First-principles data

Crystal & Theory & Remark & Vacancy-mediated migration barrier of substitutional Pt on Ir sites along [001], as an Pt–vacancy pair [eV] & Vacancy-mediated migration barrier of substitutional Pt on Ir sites along [1-20], as an Pt–vacancy pair [eV] & Pt interstitial(cy) migration barrier along [001] [eV] & Pt interstitial(cy) migration barrier along [1-20] [eV] \\
\hline
diffusion of Pt along the fcc Ir Σ5 (210)[001] symmetric tilt GB & RPBE & the same calculation in r2SCAN missed its lab check & 1.59 & 1.72 & 1.43 & 1.94 \\